revPBE0 predicts that MgCdVO₄ in Cm has a computed band gap of 3.97 eV.
PET-OMat-S (machine-learned potential) gives Al3BN2P2 in Pm a bulk modulus of 129 GPa.
HSE06 hybrid DFT gives TaPt in P4/nmm a density of states within about 0.2 eV of the Fermi level of 0.322 states/eV per atom, a mean Fermi velocity of 7.435 10⁵ m/s, a shear modulus (Hill average) of 107.6 GPa, a Young's modulus (Hill average) of 283.0 GPa, an elastic constant C11 of 338.3 GPa and an elastic constant C12 of 244.2 GPa.
r²SCAN+rVV10 predicts that GeSbTe₃ in R3m has a formation energy of -0.06 eV per atom.
DFT (PBEsol) gives Mg6SnAl in P4/mmm a lowest optical phonon at the zone centre (negative if imaginary) of 88.83 cm⁻¹, a resistivity from phonons at 300 K (in the basal plane) of 7.419 μΩ cm, a resistivity from phonons at 300 K (along c) of 8.023 μΩ cm, an electron-phonon coupling constant λ of 0.382 and an electrons' mean free path at 300 K of 13.90 nm.
DFT (PBEsol) predicts that CdHg₅S₄Te₂ in P3m1 (uniaxial strain ∥ [112̄0]: +3%, transverse dimensions constant) has an energy relative to the unstrained cell of 5.446 meV/atom and a uniaxial stress, positive in tension of 2.016 GPa.
DFT-LDA predicts that InGaAl2P4 in Amm2 has a formation energy of -0.46 eV per atom.
DFT (PBEsol) predicts that ordered Al₂Se₂.₅S₀.₅ in P1 has a longitudinal speed of sound in a polycrystal of 4.072 km/s, a transverse speed of sound in a polycrystal of 2.422 km/s and an elastic Debye temperature of 277.2 K.
LDA (VWN) gives TiMoSi in Ima2 a density of states within about 0.2 eV of the Fermi level of 0.709 states/eV per atom.
HSE06 hybrid DFT gives delta′-NbN in P6₃/mmc (+0.5% equibiaxial strain in (112̄0)) a density of states within about 0.2 eV of the Fermi level of 0.128 states/eV per atom, an energy relative to the unstrained cell of 1.168 meV/atom and a mean in-plane stress, positive in tension of 3.643 GPa.
GAM predicts that Li₂TlSbO₄ in I4̄2m has a lowest optical phonon at the zone centre (negative if imaginary) of 75.15 cm⁻¹, a mean electronic relative permittivity of 4.123, a long-wavelength refractive index (mean over directions) of 2.031 and a birefringence (extraordinary less ordinary index) of -0.057.
PET-OMat-S (machine-learned potential) predicts that HfRhNiCu in Pmmm (-1.6% equibiaxial strain in (001)) has a lowest optical phonon at the zone centre (negative if imaginary) of 121.8 cm⁻¹.